Computed values

With r²SCAN, we obtain for MoVC (P31m, No. 157) a 300 K lattice-scattering resistivity in the basal plane of 43.02 μΩ cm, an e-ph resistivity at 300 K (I ∥ c) of 36.04 μΩ cm, an electron-phonon coupling parameter of 0.631 and an electron mean free path at 300 K of 3.166 nm.